Computed values

At the r²SCAN+U level, V<sub>2</sub>MnF<sub>6</sub> in C2/m, no. 12 (temperature: 300) (remark: without scattering by spins) shows a lattice thermal conductivity in its best direction at 300 K by the Boltzmann equation in r2SCAN+U of 13.48 W/(m K), a mean lattice thermal conductivity with one isotope of each element at 300 K by the Boltzmann equation in r2SCAN+U of 7.96 W/(m K), a lattice thermal conductivity along a at 300 K by the Boltzmann equation in r2SCAN+U of 5.88 W/(m K), a lattice thermal conductivity along b at 300 K by the Boltzmann equation in r2SCAN+U of 13.48 W/(m K) and a lattice thermal conductivity along c at 300 K by the Boltzmann equation in r2SCAN+U of 4.87 W/(m K).
At the hybrid DFT (HSE06) level, RaZrS3 in Pnma shows a computed band gap of 1.57 eV.
At the DFT (r2SCAN) level, BaMg2Sb2 in P-3m1 shows a formation energy of -0.97 eV per atom.
At the r²SCANh level, Al<sub>10</sub>MgCa<sub>4</sub>C<sub>10</sub> in C2/m, no. 12 shows a density of 3.02 g/cm³ and an energy above competing phases of 10 meV/atom.
According to r²SCAN+rVV10, ordered In<sub>0.25</sub>Ga<sub>0.75</sub> in Cmcm, no. 63 has a spin polarisation of the current, negative for the minority spin of 0.00 %, a root-mean-square Fermi velocity of 10.95 10⁵ m/s, a lowest plasma frequency of any direction of 6.72 eV, a resistivity times mean free path of 11.5 10⁻¹⁶ Ω m², a resistivity times mean free path, along the best axis of 10.7 10⁻¹⁶ Ω m² and a resistivity times mean free path, along the worst axis of 12.6 10⁻¹⁶ Ω m².
At the DFT (r2SCAN) level, Zn<sub>2</sub>AuAg in Fm-3m, no. 225 shows a formation energy of -0.15 eV per atom.
According to r²SCAN+U, Cu13Mg3Co4Pt3Rh3O26 in R3 has a magnetic moment of 0.00 μB per atom.
According to r²SCAN+rVV10, the (100) facet of AgSi<sub>2</sub>P<sub>3</sub> in Cmc2<sub>1</sub>, no. 36 has a surface energy of 0.86 J/m².
At the DFT (r2SCAN) level, the (112) surface of MgHgZnP2 in I41/acd shows an ionization energy of 4.36 eV.
At the DFT (r2SCAN) level, Cd<sub>6</sub>Ca<sub>2</sub>BaP<sub>6</sub> in P-31m, no. 162 shows a density-of-states mass of the electrons of 0.14 mₑ, a density-of-states mass of the holes of 0.79 mₑ, an electrons' least distance to the next band, among the states near their edge of 0.15 eV, an electron mass in the lightest direction of 0.13 mₑ, an electron mass in the heaviest direction of 0.19 mₑ and a distance from the electrons' edge to the other spin's of 0.00 eV.
According to DFT (r2SCAN), Zr<sub>2</sub>HfN<sub>4</sub> in I-42d, no. 122 has a density of 9.01 g/cm³, an energy above competing phases of 71 meV/atom and a cohesive energy of 7.04 eV/atom.
According to hybrid DFT (HSE06), orthorhombic GeS in Pnma has a density-of-states mass of the holes in HSE06 of 1.17 mₑ, a complexity factor of the holes in HSE06 of 1.3, a hole mass in HSE06, in the lightest direction of 0.58 mₑ, a hole mass in HSE06, in the heaviest direction of 1.75 mₑ, a least vertical distance from the holes' band to the next, near its edge, in HSE06 of 0.29 eV and an assured complexity factor of the holes in HSE06 of 1.3.